Calculated properties

CH2CHCHCH2O* → CH2CHCCH2O* + H* on Ru(10-15)
functional: harmonic transition-state theory on rev-vdW-DF2
remark: this method missed its lab check on barriers
log10 of the forward rate constant in s⁻¹ (200 °C): 7.9
log10 of the forward rate constant in s⁻¹ (300 °C): 8.7
log10 of the forward rate constant in s⁻¹ (400 °C): 9.3
log10 of the backward rate constant in s⁻¹ (300 °C, per site at unit coverages): 7.6

surface reaction CH3CHC(O)CCHC(ads) + O(ads) → CH2CHC(O)CCHC(ads) + OH(ads) on Mo(110)
functional: harmonic transition-state theory on RPBE//rev-vdW-DF2
log10 of the forward rate constant in s⁻¹ (200 °C, per site at unit coverages): -1.5
log10 of the forward rate constant in s⁻¹ (300 °C, per site at unit coverages): 1.0
log10 of the forward rate constant in s⁻¹ (400 °C, per site at unit coverages): 2.7
log10 of the backward rate constant in s⁻¹ (300 °C, per site at unit coverages): 7.9

reaction Rh(acac)(CO)2* + H* → Rh(CO)2* + Hacac* on Rh(111) precovered with 10.2 H per nm², 1.57 nm² cell, Hacac: acetylacetone (enol), acac: acetylacetonate
functional: harmonic transition-state theory on RPBE//rev-vdW-DF2
remark: the barrier may be too low, as DFT didn't follow the whole path; DFT didn't follow the whole path; may be too fast, as any rise to the separated fragments isn't counted
log10 of the forward rate constant in s⁻¹ (200 °C, per site at unit coverages): -7.2
log10 of the forward rate constant in s⁻¹ (300 °C, per site at unit coverages): -3.7
log10 of the forward rate constant in s⁻¹ (400 °C, per site at unit coverages): -1.2

reaction Ti(N(CH3)2)(NH3)* → Ti(N(CH3)2)(NH2)* + H* on N/Ti-terminated TiN(100)
functional: harmonic transition-state theory on RPBE//rev-vdW-DF2
remark: the barrier may be too low, as DFT didn't follow the whole path
log10 of the forward rate constant in s⁻¹ (200 °C): 10.0
log10 of the forward rate constant in s⁻¹ (300 °C): 10.5
log10 of the forward rate constant in s⁻¹ (400 °C): 10.8
log10 of the backward rate constant in s⁻¹ (300 °C, per site at unit coverages): 4.0

the reaction Ir(chd)* → Ir(cyclo[CH2CHCHCHCHCH])* + H* on Ir(111), chd: 1,3-cyclohexadiene
functional: harmonic transition-state theory on rev-vdW-DF2
remark: this method missed its lab check on barriers
log10 of the forward rate constant in s⁻¹ (200 °C): 8.1
log10 of the forward rate constant in s⁻¹ (300 °C): 8.8
log10 of the forward rate constant in s⁻¹ (400 °C): 9.4
log10 of the backward rate constant in s⁻¹ (300 °C, per site at unit coverages): 7.1